Computed values

LDA gives a (100)-oriented V2Pd surface (P4/nmm) (thickness t = 5.9 Å) a work function of 3.71 eV.

r2SCAN+D3(BJ) predicts that PdPtSn2S8 (P-1) has a hole mass (harmonic mean over directions) of 0.654 m_e, a shear modulus (Hill average) of 28.80 GPa, a Young's modulus (Hill average) of 71.54 GPa, an energy of mixing from PdSnS4 and PtSnS4 in the C2/m structure of 0.062 meV/atom and a Poisson's ratio (Hill average) of 0.242.

r²SCAN gives a (110)-oriented FeIr8 surface (I4/mmm) (thickness t = 11.4 Å) a mean distance to the nearest neighbour of 2.639 Å, a distance between the film's outermost nuclei of 9.366 Å and a shortest distance between two atoms of 2.608 Å.

Experimentally, Zn2GeO4 (R-3) has a band gap of 4.68 eV. r²SCAN predicts that zinc orthogermanate (Zn2GeO4) (I-42d) has a calculated band gap of 2.52 eV.

When undoped TaNO (P21/c) is measured, the band gap is 2.5 eV (approximate value). HSE06 predicts that Ta-site Lu in β-TaNO (x_Lu = 12.5%) (remark: doubtful: the cell isn't fully relaxed) has a calculated widest gap near the Fermi level of 2.689 eV and a calculated gap between filled and empty levels of 2.689 eV.

r²SCAN gives a (100)-oriented Rb2TiCl4Br2 surface (I4/mmm) (thickness t = 10.7 Å) an ionization potential of 7.01 eV.

r²SCAN predicts that B substituting for Ge (site 1 of 7) in Sn5Ge7 (P3m1) (1 in 21) has a lattice constant a of 4.217 Å, a lattice constant c of 21.17 Å, a mean distance from the doped site to its 4 nearest neighbours of 2.210 Å and a change in volume per atom of -2.471 %.

r²SCAN gives an atomically thin sheet of WMo2Se3Te3 (remark: doubtful) an ionization potential of 5.04 eV.

r²SCAN gives the (101) surface of Ti3Zn2Ga (P4/mmm) (8.1 Å film) a density of states within about 0.2 eV of the Fermi level of 1.250 states/eV per atom.

PET-OMat-S (machine-learned potential) gives Mg-site Ag in SrMg4Y3 (P4/mmm) (on 1 of 16 sublattice sites) a substitution energy of -0.35 eV.

HSE03 gives Mn4AuC2As (P-6m2) a density of states within about 0.4 eV of the Fermi level of 0.382 states/eV per atom, a spin polarisation near the Fermi level of -16.14 % and a largest spin moment on one atom of 3.165 μB.

r2SCAN+D3(BJ)-ATM predicts that the (100) surface of Ag2CuInS4 (I-4) (14.0 Å film) has a calculated band gap of 0.00 eV.

AM05 gives a neutral Si vacancy defect (site 2 of 3) in GeSi5C5Sn (P2) (24-site supercell, all Δμ = 0 relative to the elemental phases) (remark: doubtful: it includes the strain energy of another functional's geometry) a defect formation energy of 2.00 eV.

r²SCAN gives a (11-20)-oriented Mg2InN surface (R-3m) (thickness t = 8.0 Å) a work function of 3.90 eV.

HSE06 predicts that a (11-20) surface slab of ScMoC2 (~8 Å thick, indexed on the ordered crystal's axes) has a density of states within about 0.2 eV of the Fermi level of 0.343 states/eV per atom.

HSE06 gives a neutral vanadium vacancy defect in Y2VIr3 (R-3m) (24-site supercell, all Δμ = 0 relative to the elemental phases) (remark: doubtful: it includes the strain energy of another functional's geometry) a defect formation energy of 2.40 eV.

HISS+SOC predicts that a (110)-oriented Tl4ZrTe4 surface (C2/m) (thickness t = 16.2 Å) has an ionization potential of 4.82 eV.

PBEsol+DMFT gives a (100)-oriented BaMn2PAs surface (I4mm) (thickness t = 3.8 Å) a largest lasting moment of a d shell in the paramagnet of 3.459 μB and a largest instantaneous moment of a d shell of 3.623 μB.

HSE06 predicts that a neutral Zn-on-In antisite in Hf4ZnInN2 (P-6m2) (32-site supercell, all Δμ = 0 relative to the elemental phases) (remark: doubtful: it includes the strain energy of another functional's geometry) has a defect formation energy of 0.25 eV.

r2SCAN+SOC gives a (110)-oriented TaWSi4 surface (P4/mmm) (thickness t = 9.1 Å) a surface energy of 2.38 J/m².

LDA predicts that Hf5SSe9 (P1) has a calculated widest gap near the Fermi level of 0.377 eV and a calculated gap between filled and empty levels of 0.377 eV.

r²SCAN gives a (001)-oriented SrLaCo surface (Cmcm) (thickness t = 9.8 Å) a work function of 2.19 eV.

HSE06+BSE predicts that an atomically thin sheet of Hf3S5Te (P31m) (1L nanosheet) has a binding energy of the lowest direct exciton of 0.634 eV and an energy of the lowest bright exciton of 1.499 eV.

BLYP gives Ag4Au5Cu6 (R3) a density of states within about 0.4 eV of the Fermi level of 0.287 states/eV per atom.